Calculated properties

Formula & Symmetry & Case & Theory & Result & lab value \\
\hline
LaPtSi & I4_1md, #109 & - & DFT (PBE) & N(E) within ~0.2 eV of EF 0.668 states/eV per atom & - \\
FePdB2 & Amm2 & - & DFT (PBE) & N(E) within ~0.2 eV of EF 0.391 states/eV per atom; average electron speed at the Fermi level 3.667 10⁵ m/s; spin polarization near the Fermi level -15.69 %; largest on-site spin moment 1.536 μB & - \\
LaPd5 & P6/mmm & - & WC & N(E) within ~0.2 eV of EF 0.834 states/eV per atom & - \\
LuNi5 & P6/mmm, #191 & - & DFT (PBEsol) & N(E) within ~0.2 eV of EF 1.053 states/eV per atom; spin polarization near the Fermi level -21.21 %; largest on-site spin moment 0.321 μB & - \\
TiNi4Al & F-43m, #216 & biaxial ε∥ = -2.4%, (001) plane & DFT-LDA & N(E) within ~0.2 eV of EF 0.869 states/eV per atom & - \\
Zr2Al & I4/mcm, #140 & biaxial ε∥ = +0.5%, (001) plane & DFT (PBE) & N(E) within ~0.2 eV of EF 1.145 states/eV per atom & - \\
AuCuIn & P6_3/mmc, #194 & - & DFT-LDA & N(E) within ~0.2 eV of EF 0.194 states/eV per atom & - \\
CuRu3 & R-3m, #166 & - & revPBE & N(E) within ~0.2 eV of EF 0.893 states/eV per atom & - \\
Sn2GePb & P3m1, #156 & -3% [0001] uniaxial strain & DFT (PBEsol) & N(E) within ~0.2 eV of EF 0.178 states/eV per atom; average electron speed at the Fermi level 3.934 10⁵ m/s; σ_uniaxial (tensile > 0) -1.985 GPa & - \\
Au & - & - & PW91 & N(E) within ~0.2 eV of EF 0.285 states/eV per atom; average electron speed at the Fermi level 13.67 10⁵ m/s; G_VRH 23.49 GPa; Young's modulus (Voigt–Reuss–Hill average) 66.84 GPa; elastic stiffness coefficient c11 158.5 GPa; elastic stiffness coefficient c12 136.6 GPa & shear modulus = 27 GPa (approximate value), Young's modulus = 78 GPa (isotropic), C11 = 186 GPa (fcc, single crystal, 298 K), C12 = 157 GPa (fcc) \\
HfSeTe & - & nanosheet, in the VSeTe lattice & DFT-LDA & N(E) within ~0.2 eV of EF 0.907 states/eV per atom & - \\
CoCuGe2 & Pmn2_1, #31 & - & DFT (PBEsol) & N(E) within ~0.2 eV of EF 0.396 states/eV per atom & - \\